Computed values

We ran rev-vdW-DF2 on Al(CH3CH(CH2)CH3)(iPr-amd) adsorbed on Al-terminated Ni2Al3(10-11) (iPr-amd: N,N'-diisopropylacetamidinate) and found that its adsorbate-induced work function change, one adsorbate per 1.93 nm² is -0.46 eV and its largest harmonic frequency of the adsorbed species is 3049 cm^-1.